the reaction Pt(acac)2(g) + H2(g) → Pt(s) + 2 CH3C(O)CHCCH2(g) + 2 H2O(g) (acac: acetylacetonate) was studied in ωB97M(2) with measured sublimation enthalpies (remark: the same calculation in ωB97M-V missed its lab check), where its enthalpy change of the reaction at 298 K equals 2.03 eV.
a vacuum-separated Hf0.5Zr0.5O2 (011) slab containing 8 cation planes and constructed from the non-centrosymmetric orthorhombic structure (space group Pca2_1) (polar c axis, layer-by-layer Hf/Zr ordering, 1 adsorbed HCl per face per 37 Å² surface unit cell) was studied in r2SCAN+rVV10 (remark: not checked against measurements; includes the effect of the field from its faces' net charge; it may have no barrier to the lower form; rough, as the bare film leaves this phase; only metastable), where its reaction energy per HCl taken up by the bare film (negative if exothermic) equals -1.470 eV.
Ru(acac)(CO)2* → Ru(CO)2* + acac* on Ru(10-15) (acac: acetylacetonate) was studied in rev-vdW-DF2 (remark: the barrier may be far too high, as the path may not begin at the reactant's lowest pose; DFT didn't follow the whole path), where its dTS(Ru-O), breaking bond equals 3.27 Å, its imaginary frequency of the transition state (magnitude, rigid slab) equals 44 cm⁻¹, its net QTAIM charge on the adsorbate in the transition state equals -1.08 e and its ΔZPE‡ (forward) equals -0.05 eV.
a vacuum-separated HfO2 (011) slab containing 8 cation planes and constructed from the non-centrosymmetric orthorhombic structure (space group Pca2_1) (polar axis along c, 3 O replaced by NH on each surface per 37 Å² cell) was studied in one-shot HSE06 on r2SCAN+rVV10 orbitals and geometries (remark: not checked against measurements; sensitive to the arrangement of H; the k-mesh can miss a band edge), where its ionization energy at the positive polar face equals 4.46 eV, its IP on the negative side of the polarization equals 5.78 eV, its EA of the positively polarized surface equals 0.83 eV, its EA of the negatively polarized surface equals 2.14 eV and its computed energy band gap (counting any surface states) equals 3.63 eV.